Relaxed structures from a DFT study of B on C's site near the interface of SiO2 on the polar faces of 4H-SiC

They can include metastable forms and reference structures, such as a clean host or a free molecule. Learned potentials proposed many of the starting structures, and made any amorphous part.

A periodic cell (BC90H8O63Si120, charge +1), relaxed in HSE06:
282
Lattice="11.0972 0 0 -0.4268 11.089 0 -0.8096 0.6209 25.9901" pbc="T T T"
C 4.057 4.647 0.509
C 3.169 7.644 0.635
C 4.94 1.649 0.669
C 0.972 5.317 0.74
C 6.156 6.879 0.712
C 8.274 9.052 0.712
C 10.854 0.136 0.782
C 7.967 1.063 0.754
C 1.891 2.4 0.783
C 10.017 3.069 0.809
C 7.038 3.91 0.793
C 9.19 6.089 0.822
C 0.188 8.311 0.822
C 5.31 9.837 0.799
C 2.322 10.581 0.779
Si 3.633 2.915 1.249
Si 2.756 5.87 1.181
Si 5.738 5.147 1.299
Si 4.879 8.105 1.341
Si 7.04 10.346 1.29
Si 1.464 0.682 1.399
Si 6.603 2.196 1.368
Si 0.612 3.598 1.405
Si 8.743 4.341 1.406
Si 7.857 7.341 1.357
Si 1.901 8.84 1.359
Si 9.986 9.521 1.388
Si 4.04 11.062 1.38
Si 9.639 1.385 1.518
Si -0.22 6.606 1.452
C 2.764 5.867 3.137
C 3.634 2.922 3.179
C 5.739 5.135 3.205
C 7.888 7.344 3.244
C 4.89 8.097 3.229
C 1.92 8.83 3.249
C 7.048 10.337 3.208
C 1.483 0.692 3.28
C 6.608 2.176 3.255
C 0.633 3.633 3.283
C 8.749 4.383 3.279
C -0.206 6.597 3.306
C 10.013 9.546 3.273
C 4.048 11.06 3.26
C 9.617 1.412 3.353
Si 2.357 4.152 3.831
Si 4.463 6.366 3.831
Si 6.605 8.596 3.843
Si 6.186 0.454 3.873
Si 3.2 1.204 3.87
Si 0.228 1.92 3.935
Si 8.314 2.659 3.901
Si 5.324 3.413 3.852
Si 10.46 4.87 3.904
Si 7.451 5.621 3.861
Si 1.514 7.098 3.862
Si 9.595 7.83 3.897
Si 3.622 9.332 3.878
Si 0.634 10.05 3.893
Si 8.741 10.775 3.911
C 2.368 4.157 5.746
C 4.476 6.374 5.739
C 6.611 8.595 5.745
C 6.193 0.446 5.768
C 3.209 1.202 5.777
C 0.228 1.925 5.812
C 8.322 2.662 5.783
C 5.336 3.412 5.755
C 10.467 4.88 5.784
C 7.464 5.627 5.756
C 1.518 7.106 5.762
C 9.606 7.838 5.783
C 3.631 9.335 5.777
C 0.645 10.059 5.792
C 8.748 10.783 5.793
Si 1.51 0.697 6.417
Si 9.606 1.425 6.391
Si 6.61 2.169 6.379
Si 3.637 2.925 6.393
Si 0.666 3.66 6.387
Si 8.751 4.393 6.377
Si 5.753 5.143 6.366
Si 2.787 5.876 6.39
Si -0.191 6.611 6.377
Si 7.886 7.36 6.369
Si 4.909 8.097 6.378
Si 1.933 8.831 6.403
Si 10.035 9.562 6.409
Si 7.04 10.306 6.399
Si 4.062 11.057 6.403
C 1.518 0.705 8.316
C 9.613 1.425 8.266
C 6.615 2.163 8.264
C 3.645 2.924 8.298
C 0.678 3.664 8.268
C 8.762 4.396 8.258
C 5.757 5.147 8.255
C 2.79 5.881 8.293
C -0.18 6.622 8.257
C 7.89 7.372 8.25
C 4.918 8.098 8.281
C 1.942 8.839 8.304
C 10.045 9.572 8.3
C 7.048 10.314 8.295
C 4.072 11.058 8.314
Si 10.071 3.144 8.847
Si 7.025 3.894 8.837
Si 9.193 6.156 8.825
Si -0.199 0.215 8.919
Si 7.909 0.954 8.906
Si 4.921 1.699 8.939
Si 1.943 2.44 8.934
Si 4.065 4.648 8.924
Si 1.083 5.384 8.913
Si 6.195 6.865 8.899
Si 3.221 7.604 8.928
Si 0.234 8.341 8.914
Si 8.331 9.085 8.913
Si 5.351 9.814 8.927
Si 2.373 10.563 8.943
C 10.084 3.136 10.709
C 7.023 3.882 10.692
C 9.194 6.169 10.674
C 7.922 0.962 10.812
C 1.946 2.455 10.846
C 4.071 4.653 10.835
C 1.08 5.382 10.823
C 6.199 6.862 10.802
C 3.228 7.609 10.84
C 0.24 8.342 10.81
C 8.339 9.092 10.819
C 5.371 9.807 10.846
C -0.616 11.319 10.817
C 4.933 1.715 10.881
C 2.387 10.573 10.871
Si 8.768 4.401 11.085
Si 1.518 0.735 11.445
Si 9.624 1.468 11.439
Si 6.668 2.197 11.449
Si 5.809 5.118 11.395
Si -0.227 6.604 11.391
Si 7.915 7.344 11.391
Si 10.062 9.588 11.406
Si 7.075 10.338 11.444
Si 4.131 11.062 11.442
Si 3.63 2.955 11.513
Si 0.629 3.663 11.455
Si 2.788 5.884 11.454
Si 4.931 8.08 11.488
Si 1.943 8.834 11.456
C 8.765 4.394 12.81
C 1.482 0.755 13.313
C 5.868 5.056 13.281
C -0.277 6.567 13.287
C 7.924 7.333 13.285
C 1.889 8.809 13.34
C 10.068 9.607 13.283
C 9.592 1.497 13.406
C 6.7 2.134 13.407
C 0.572 3.667 13.407
C 2.79 5.914 13.356
C 4.961 7.998 13.44
C 7.027 10.411 13.354
C 3.593 3.052 13.474
Si 10.217 4.841 13.841
Si 7.668 5.483 13.799
Si 9.625 7.858 13.842
B 6.746 0.635 13.932
Si 8.411 2.943 13.867
Si 4.585 6.246 13.923
Si 1.404 7.082 13.913
Si 0.673 10.107 13.927
Si 8.794 10.821 13.94
Si 4.18 11.033 13.928
Si 0.186 1.927 14.004
Si 5.398 3.398 13.988
Si 2.237 4.278 14.031
Si 6.68 8.582 13.98
Si 3.008 1.443 14.161
Si 3.529 8.929 14.236
C 8.758 4.452 15.132
O 5.934 0.413 15.176
H 1.239 7.094 15.362
O 9.583 7.972 15.472
O 5.546 3.596 15.619
O 1.927 4.488 15.638
O 4.734 6.098 15.554
O 7.027 8.589 15.598
O 0.766 10.297 15.563
O 8.762 10.531 15.566
O 0.212 1.64 15.667
O 2.695 1.457 15.774
O 3.225 8.573 15.786
Si 8.528 9.014 16.132
H 8.747 4.481 16.216
Si 1.389 0.65 16.311
Si 5.129 4.871 16.535
Si 6.082 0.616 16.933
H 10.238 1.702 17.004
O 7.38 1.531 17.146
Si 2.303 4.99 17.131
O 2.234 6.59 17.283
Si 2.921 8.042 17.283
O 3.812 4.476 17.381
O 5.776 10.214 17.534
O 4.801 1.373 17.55
O 6.183 5.303 17.666
O 8.78 8.924 17.697
O 9.9 1.479 17.884
O 1.123 11.475 17.886
O 4.375 7.963 17.966
O 1.954 9.031 18.103
Si 8.462 2.035 18.287
O 1.415 4.337 18.303
O 8.512 3.665 18.375
O 8.868 6.382 18.619
Si 5.484 8.957 18.564
Si 8.367 7.906 18.887
O 6.756 8.043 18.917
Si 4.541 2.114 19.001
Si 1.398 10.276 18.974
O 5.521 3.349 19.225
Si 5.84 4.932 19.244
O 3.005 2.502 19.256
Si 8.632 4.952 19.373
O 8.052 1.356 19.693
Si 1.853 3.547 19.66
O -0.004 9.987 19.691
H 4.76 5.731 19.813
O 4.916 9.545 19.936
O 4.997 1.056 20.108
O 7.195 5.122 20.106
O 2.496 10.591 20.142
O 0.542 2.796 20.227
O 9.022 8.456 20.241
O 9.797 4.685 20.445
Si 4.054 10.715 20.614
O 2.371 4.559 20.844
Si 10.007 9.601 20.819
Si 8.574 1.087 21.205
Si -0.551 3.476 21.228
O 9.104 10.868 21.255
O 9.462 2.371 21.652
O 1.042 6.644 21.753
Si 1.602 5.17 22.149
O -0.291 8.964 22.072
O 7.266 0.918 22.151
O 4.47 10.682 22.171
O 0.328 4.166 22.422
Si 0.201 7.598 22.76
Si 5.575 11.503 23.046
O 9.982 6.758 23.222
O 2.491 5.39 23.489
O 5.187 1.536 23.839
O 1.176 7.91 24.019
O 8.814 4.474 24.14
O 9.749 2.053 24.329
O 4.179 3.708 24.261
O 5.03 6.027 24.302
O 3.942 8.238 24.287
O 6.683 8.246 24.311
O 2.359 10.141 24.348
O 6.147 10.633 24.265
O 2.614 1.619 24.401
O 8.699 10.406 24.357
O -0.008 11.273 24.356
Si 9.591 5.876 24.507
Si 3.661 5.167 24.601
Si 4.081 2.212 24.774
Si 5.308 7.534 24.834
Si 2.439 8.588 24.772
Si 7.309 9.686 24.844
Si 1.49 11.35 24.927
Si 9.624 11.654 24.907
Si 8.791 3.134 25.076
O -0.094 5.675 25.321
O 7.445 2.152 25.367
O 8.57 6.785 25.383
H 1 3.031 25.68
H 6.258 4.515 25.689
H -0.639 8.886 25.717
H 4.473 10.473 25.697

A periodic cell (BC90H8O63Si120, net moment 1 μB), relaxed in HSE06:
282
Lattice="11.0972 0 0 -0.4268 11.089 0 -0.8096 0.6209 25.9901" pbc="T T T"
C 4.059 4.635 0.508
C 3.168 7.624 0.633
C 7.964 1.046 0.737
C 4.933 1.635 0.655
C 0.969 5.3 0.728
C 6.155 6.863 0.708
C 8.273 9.03 0.71
C 10.851 0.112 0.777
C 1.887 2.381 0.767
C 10.014 3.052 0.799
C 7.032 3.89 0.783
C 9.184 6.067 0.811
C 0.182 8.289 0.81
C 5.305 9.817 0.787
C 2.318 10.56 0.767
Si 3.627 2.899 1.239
Si 2.751 5.852 1.175
Si 5.736 5.129 1.297
Si 4.876 8.086 1.336
Si 1.895 8.818 1.349
Si 7.034 10.327 1.276
Si 1.46 0.662 1.388
Si 6.597 2.176 1.356
Si 0.607 3.579 1.392
Si 8.737 4.319 1.397
Si -0.226 6.584 1.441
Si 7.854 7.321 1.354
Si 9.982 9.498 1.384
Si 4.034 11.043 1.367
Si 9.633 1.364 1.505
C 2.751 5.843 3.124
C 6.595 2.152 3.239
C 3.621 2.899 3.163
C 5.728 5.112 3.195
C 7.877 7.319 3.234
C 4.878 8.072 3.217
C 1.906 8.805 3.234
C 7.035 10.313 3.192
C 4.036 11.036 3.242
C 1.469 0.668 3.264
C 9.603 1.388 3.337
C 0.62 3.609 3.267
C 8.736 4.357 3.266
C -0.221 6.571 3.292
C 10 9.521 3.262
Si 5.31 3.387 3.842
Si 2.342 4.126 3.821
Si 4.448 6.341 3.821
Si 1.498 7.071 3.85
Si 6.592 8.572 3.833
Si 6.172 0.429 3.86
Si 3.186 1.179 3.856
Si 0.212 1.896 3.922
Si 8.3 2.633 3.89
Si 10.446 4.844 3.893
Si 7.438 5.595 3.854
Si 9.582 7.804 3.889
Si 3.607 9.307 3.863
Si 0.619 10.026 3.88
Si 8.727 10.75 3.899
C 6.172 0.417 5.748
C 5.314 3.381 5.739
C 2.345 4.126 5.729
C 7.443 5.597 5.743
C 4.454 6.342 5.721
C 1.495 7.072 5.742
C 6.591 8.566 5.729
C 3.186 1.174 5.755
C 0.202 1.898 5.792
C 8.3 2.633 5.767
C 10.444 4.85 5.768
C 9.586 7.808 5.769
C 3.609 9.304 5.754
C 0.623 10.03 5.771
C 8.727 10.755 5.775
Si 1.484 0.67 6.397
Si 9.581 1.396 6.382
Si 6.588 2.138 6.37
Si 3.614 2.894 6.38
Si 0.642 3.629 6.377
Si 8.729 4.362 6.368
Si 5.73 5.112 6.355
Si 2.764 5.844 6.378
Si -0.214 6.579 6.366
Si 7.865 7.329 6.357
Si 4.885 8.065 6.361
Si 1.909 8.797 6.382
Si 10.013 9.533 6.396
Si 7.018 10.279 6.387
Si 4.038 11.027 6.383
C 6.586 2.13 8.248
C 8.734 4.36 8.244
C 5.728 5.114 8.236
C -0.21 6.584 8.241
C 7.863 7.337 8.231
C 1.481 0.674 8.283
C 9.58 1.393 8.253
C 3.615 2.89 8.274
C 0.648 3.63 8.254
C 2.761 5.843 8.274
C 4.887 8.062 8.251
C 1.908 8.795 8.268
C 10.015 9.539 8.278
C 7.02 10.283 8.273
C 4.037 11.022 8.276
Si 10.043 3.108 8.843
Si 6.994 3.861 8.827
Si 9.164 6.119 8.817
Si 7.876 0.92 8.906
Si 4.886 1.659 8.924
Si 1.915 2.403 8.918
Si 4.036 4.611 8.911
Si 1.055 5.348 8.906
Si 6.165 6.834 8.881
Si 3.19 7.568 8.909
Si 0.2 8.303 8.895
Si 8.299 9.051 8.897
Si 5.315 9.779 8.9
Si 2.33 10.521 8.899
Si -0.658 11.27 8.904
C 10.055 3.097 10.703
C 6.987 3.853 10.676
C 9.162 6.127 10.663
C 7.88 0.926 10.815
C 4.886 1.661 10.838
C 1.914 2.413 10.825
C 4.041 4.613 10.817
C 1.052 5.344 10.814
C 6.166 6.833 10.776
C 3.192 7.569 10.814
C 0.193 8.296 10.783
C 8.299 9.053 10.792
C 5.322 9.771 10.788
C 2.318 10.517 10.776
C -0.659 11.28 10.799
Si 8.735 4.36 11.081
Si 1.49 0.677 11.404
Si 9.59 1.428 11.443
Si 6.607 2.169 11.434
Si 0.607 3.622 11.45
Si 5.774 5.097 11.38
Si 2.764 5.846 11.447
Si -0.259 6.564 11.389
Si 7.881 7.306 11.379
Si 1.896 8.797 11.417
Si 10.018 9.548 11.39
Si 7.013 10.284 11.424
Si 4.032 10.991 11.43
Si 3.61 2.902 11.491
Si 4.899 8.061 11.46
C 8.746 4.352 12.804
C 1.499 0.681 13.271
C 5.827 5.087 13.261
C 2.778 5.862 13.35
C -0.296 6.528 13.289
C 7.899 7.281 13.274
C 1.845 8.761 13.29
C 10.018 9.566 13.262
C 7.006 10.285 13.318
C 9.584 1.456 13.418
C 6.646 2.213 13.37
C 0.564 3.627 13.405
C 4.916 8.024 13.402
B 3.998 10.924 13.405
C 3.59 2.963 13.459
Si 10.194 4.8 13.835
Si 7.643 5.447 13.781
Si 9.593 7.819 13.838
Si 8.371 2.904 13.864
Si 4.552 6.283 13.919
Si 1.401 7.055 13.893
Si 0.631 10.047 13.888
Si 8.73 10.782 13.926
Si 6.219 0.51 14
Si 3.165 1.236 14.037
Si 0.221 1.879 13.996
Si 5.362 3.436 13.956
Si 2.241 4.213 14.037
Si 6.647 8.527 13.957
Si 3.517 9.142 14.072
C 8.726 4.418 15.123
H 1.251 7.102 15.344
O 9.534 7.947 15.469
O 0.702 10.23 15.529
O 6.146 0.485 15.61
O 5.526 3.623 15.588
O 4.77 6.136 15.551
O 6.983 8.565 15.585
O 8.731 10.512 15.553
O 2.901 1.152 15.655
O 0.377 1.646 15.655
O 1.979 4.477 15.654
O 3.272 8.82 15.679
Si 8.479 9.002 16.12
Si 1.501 0.564 16.241
H 8.709 4.455 16.208
Si 5.17 4.896 16.522
H 10.373 1.77 17.09
Si 2.381 5.092 17.106
Si 6.226 0.759 17.184
O 2.405 6.702 17.154
Si 3.038 8.195 17.156
O 7.446 1.789 17.381
O 3.864 4.529 17.4
O 6.249 5.266 17.66
O 8.739 8.945 17.687
O 4.881 1.469 17.755
O 4.5 8.169 17.834
O 1.2 11.481 17.836
O 6.035 10.4 17.88
O 10.019 1.559 17.962
O 2.046 9.072 18.09
O 1.485 4.522 18.324
Si 8.617 2.172 18.418
O 8.724 3.793 18.527
O 8.945 6.492 18.732
Si 5.552 9.059 18.657
Si 8.376 7.998 18.94
O 6.766 8.067 19.04
Si 1.462 10.309 18.953
Si 4.544 2.212 19.159
O 2.98 2.58 19.31
Si 5.864 5.034 19.258
O 5.463 3.485 19.438
Si 8.691 5.084 19.504
Si 1.869 3.683 19.667
H 4.816 5.935 19.727
O 0.055 10.027 19.678
O 8.188 1.473 19.81
O 4.857 9.543 20.017
O 7.209 5.23 20.137
O 0.514 2.992 20.22
O 2.507 10.653 20.165
O 4.966 1.149 20.29
O 9.021 8.621 20.267
O 9.779 4.858 20.668
Si 4.053 10.758 20.683
Si 10.077 9.697 20.834
O 2.421 4.654 20.872
Si 8.675 1.173 21.312
Si -0.522 3.604 21.317
O 9.249 10.988 21.345
O 9.531 2.474 21.771
O 1.055 6.7 21.762
O -0.252 9.008 22.081
O 7.344 0.939 22.222
Si 1.655 5.25 22.176
O 4.51 10.683 22.235
O 0.415 4.226 22.503
Si 0.194 7.631 22.767
Si 5.619 11.529 23.076
O 9.974 6.785 23.221
O 2.542 5.505 23.504
O 5.223 1.573 23.849
O 1.147 7.918 24.049
O 8.833 4.459 24.124
O 4.112 3.701 24.236
O 9.763 2.033 24.343
O 5.078 5.995 24.322
O 3.934 8.184 24.282
O 6.675 8.25 24.298
O 2.379 10.116 24.346
O 6.162 10.653 24.306
O -0.001 11.247 24.35
O 2.626 1.582 24.38
O 8.708 10.381 24.356
Si 9.592 5.874 24.49
Si 3.681 5.177 24.612
Si 4.076 2.207 24.763
Si 5.317 7.516 24.832
Si 2.439 8.563 24.775
Si 7.313 9.676 24.848
Si 1.498 11.322 24.916
Si 9.633 11.628 24.907
Si 8.799 3.122 25.068
O -0.097 5.667 25.308
O 7.449 2.143 25.353
O 8.553 6.761 25.369
H 0.995 3.01 25.663
H 6.255 4.499 25.679
H -0.647 8.865 25.706
H 4.465 10.449 25.685

A periodic cell (BC90H8O63Si120, charge -1), relaxed in HSE06:
282
Lattice="11.0972 0 0 -0.4268 11.089 0 -0.8096 0.6209 25.9901" pbc="T T T"
C 4.058 4.635 0.509
C 3.166 7.624 0.634
C 7.963 1.047 0.738
C 4.932 1.634 0.656
C 0.969 5.299 0.73
C 6.154 6.863 0.709
C 8.271 9.031 0.709
C 10.85 0.112 0.778
C 1.885 2.381 0.768
C 10.013 3.052 0.801
C 7.031 3.89 0.784
C 9.183 6.067 0.81
C 0.181 8.289 0.81
C 5.303 9.818 0.787
C 2.317 10.56 0.768
Si 3.626 2.898 1.243
Si 2.75 5.852 1.18
Si 5.735 5.129 1.301
Si 4.874 8.086 1.34
Si 7.032 10.327 1.28
Si 1.459 0.662 1.392
Si 6.596 2.176 1.359
Si 0.606 3.579 1.396
Si 8.736 4.32 1.399
Si -0.227 6.584 1.443
Si 7.853 7.321 1.356
Si 1.893 8.818 1.352
Si 9.98 9.498 1.387
Si 4.033 11.043 1.37
Si 9.632 1.365 1.508
C 2.749 5.843 3.125
C 6.593 2.151 3.239
C 3.619 2.899 3.164
C 5.726 5.111 3.196
C 7.875 7.319 3.234
C 4.876 8.072 3.217
C 1.904 8.805 3.234
C 7.033 10.313 3.193
C 4.034 11.036 3.243
C 1.468 0.668 3.264
C 9.601 1.388 3.337
C 0.618 3.609 3.267
C 8.734 4.357 3.266
C -0.223 6.571 3.291
C 9.998 9.52 3.262
Si 5.308 3.387 3.847
Si 2.34 4.126 3.826
Si 4.446 6.341 3.826
Si 6.59 8.572 3.838
Si 6.17 0.429 3.866
Si 3.184 1.179 3.862
Si 0.21 1.895 3.926
Si 8.297 2.633 3.894
Si 10.444 4.844 3.896
Si 7.436 5.595 3.857
Si 1.496 7.071 3.854
Si 9.58 7.803 3.892
Si 3.605 9.307 3.869
Si 0.617 10.026 3.885
Si 8.725 10.75 3.904
C 6.169 0.417 5.75
C 5.311 3.381 5.739
C 2.342 4.126 5.729
C 7.44 5.596 5.742
C 4.452 6.343 5.722
C 1.493 7.073 5.742
C 6.589 8.566 5.73
C 3.183 1.173 5.755
C 0.2 1.898 5.792
C 8.296 2.632 5.767
C 10.442 4.849 5.768
C 9.584 7.807 5.768
C 3.606 9.304 5.755
C 0.621 10.03 5.771
C 8.724 10.754 5.776
Si 1.481 0.67 6.405
Si 9.578 1.395 6.388
Si 6.584 2.137 6.377
Si 3.611 2.894 6.388
Si 0.64 3.629 6.383
Si 8.726 4.361 6.373
Si 5.727 5.111 6.361
Si 2.761 5.844 6.384
Si -0.216 6.579 6.372
Si 7.862 7.328 6.363
Si 4.883 8.066 6.37
Si 1.907 8.797 6.39
Si 10.01 9.532 6.401
Si 7.015 10.278 6.396
Si 4.036 11.026 6.394
C 6.581 2.128 8.248
C 8.73 4.359 8.242
C 5.725 5.114 8.235
C -0.212 6.584 8.24
C 7.86 7.335 8.23
C 1.477 0.674 8.282
C 9.575 1.392 8.252
C 3.611 2.889 8.275
C 0.644 3.63 8.253
C 2.758 5.844 8.274
C 4.885 8.063 8.254
C 1.906 8.797 8.269
C 10.012 9.537 8.276
C 7.016 10.281 8.275
C 4.033 11.022 8.278
Si 10.039 3.107 8.848
Si 6.99 3.858 8.833
Si 9.162 6.118 8.822
Si 7.871 0.919 8.915
Si 4.881 1.656 8.938
Si 1.91 2.402 8.926
Si 4.032 4.61 8.917
Si 1.052 5.348 8.911
Si 6.162 6.833 8.889
Si 3.189 7.57 8.917
Si 0.199 8.303 8.902
Si 8.297 9.049 8.903
Si 5.31 9.783 8.92
Si 2.327 10.524 8.915
Si -0.664 11.269 8.91
C 10.051 3.094 10.701
C 6.983 3.849 10.675
C 9.162 6.123 10.662
C 7.874 0.923 10.814
C 4.878 1.662 10.841
C 1.906 2.413 10.823
C 4.036 4.614 10.814
C 1.05 5.343 10.813
C 6.165 6.83 10.777
C 3.192 7.571 10.814
C 0.194 8.295 10.782
C 8.299 9.046 10.788
C 5.315 9.778 10.8
C 2.314 10.524 10.781
C -0.671 11.278 10.793
Si 8.73 4.357 11.084
Si 1.473 0.677 11.416
Si 9.58 1.425 11.449
Si 6.598 2.162 11.448
Si 5.771 5.093 11.385
Si -0.258 6.563 11.393
Si 7.881 7.302 11.383
Si 1.898 8.805 11.424
Si 10.017 9.544 11.394
Si 7.016 10.278 11.439
Si 3.602 2.902 11.5
Si 0.602 3.621 11.456
Si 2.764 5.849 11.451
Si 4.901 8.066 11.469
Si 4.019 11 11.486
C 8.743 4.347 12.804
C 1.445 0.698 13.268
C 5.82 5.072 13.262
C 2.776 5.866 13.349
C -0.29 6.527 13.289
C 7.903 7.27 13.274
C 1.861 8.773 13.291
C 10.033 9.557 13.26
C 7.054 10.272 13.317
C 9.566 1.457 13.414
C 6.64 2.194 13.37
C 3.566 2.96 13.449
C 0.555 3.629 13.406
C 4.924 8.022 13.401
B 4.015 10.977 13.443
Si 10.19 4.796 13.834
Si 7.637 5.438 13.779
Si 9.599 7.816 13.834
Si 8.35 2.89 13.855
Si 5.346 3.403 13.943
Si 4.555 6.285 13.912
Si 1.411 7.069 13.889
Si 6.66 8.53 13.946
Si 0.637 10.054 13.878
Si 8.74 10.769 13.915
Si 6.201 0.438 13.974
Si 3.143 1.186 13.984
Si 0.197 1.873 13.985
Si 2.242 4.207 14.026
Si 3.548 9.188 14.056
C 8.719 4.41 15.118
H 1.254 7.109 15.34
O 4.77 6.133 15.547
O 9.54 7.936 15.467
O 0.702 10.23 15.524
O 8.755 10.506 15.55
O 6.235 0.475 15.608
O 2.875 1.176 15.629
O 5.513 3.609 15.579
O 1.984 4.484 15.649
O 6.993 8.559 15.582
O 0.342 1.641 15.654
O 3.288 8.827 15.668
Si 8.489 9 16.107
Si 1.495 0.577 16.216
H 8.7 4.449 16.204
Si 5.172 4.885 16.505
H 10.361 1.725 17.07
Si 2.39 5.1 17.093
Si 3.049 8.206 17.136
Si 6.242 0.762 17.163
O 2.417 6.71 17.155
O 7.435 1.817 17.41
O 3.872 4.535 17.402
O 6.258 5.253 17.643
O 4.883 1.464 17.732
O 8.746 8.944 17.681
O 4.506 8.18 17.832
O 1.196 11.488 17.821
O 6.046 10.417 17.902
O 10.019 1.552 17.959
O 2.055 9.076 18.082
O 1.495 4.535 18.321
Si 8.626 2.177 18.419
O 8.753 3.797 18.538
O 8.954 6.498 18.743
Si 5.559 9.067 18.653
Si 8.38 8.005 18.933
Si 1.468 10.319 18.929
O 6.771 8.072 19.042
Si 4.549 2.208 19.132
Si 5.867 5.029 19.235
O 2.986 2.58 19.306
O 5.464 3.482 19.429
Si 8.695 5.089 19.507
Si 1.878 3.688 19.655
H 4.824 5.935 19.707
O 0.067 10.032 19.676
O 8.206 1.485 19.821
O 4.862 9.536 20.023
O 7.208 5.226 20.127
O 2.513 10.662 20.149
O 0.519 3.006 20.215
O 4.977 1.15 20.269
O 9.025 8.631 20.262
O 9.773 4.865 20.685
Si 4.057 10.763 20.666
Si 10.086 9.702 20.825
O 2.43 4.653 20.87
Si 8.689 1.177 21.315
Si -0.516 3.61 21.315
O 9.261 10.991 21.352
O 9.549 2.474 21.782
O 1.06 6.7 21.761
O -0.248 9.007 22.076
O 7.355 0.945 22.228
Si 1.663 5.25 22.171
O 4.509 10.7 22.225
O 0.424 4.228 22.504
Si 0.197 7.632 22.762
Si 5.621 11.535 23.069
O 9.977 6.785 23.221
O 2.547 5.508 23.503
O 5.228 1.576 23.852
O 1.147 7.918 24.048
O 8.835 4.459 24.126
O 4.11 3.701 24.238
O 9.765 2.034 24.348
O 5.079 5.994 24.324
O 3.933 8.183 24.284
O 6.674 8.249 24.3
O 2.378 10.115 24.348
O 6.159 10.65 24.298
O 2.628 1.579 24.38
O 8.706 10.383 24.358
O -0.001 11.247 24.352
Si 9.595 5.874 24.49
Si 3.68 5.178 24.614
Si 4.078 2.206 24.764
Si 5.316 7.516 24.835
Si 2.438 8.562 24.777
Si 7.31 9.678 24.848
Si 1.499 11.322 24.919
Si 9.633 11.628 24.91
Si 8.8 3.122 25.071
O -0.096 5.668 25.309
O 7.45 2.144 25.353
O 8.555 6.761 25.368
H 0.993 3.01 25.664
H 6.253 4.498 25.68
H -0.648 8.866 25.706
H 4.464 10.45 25.685
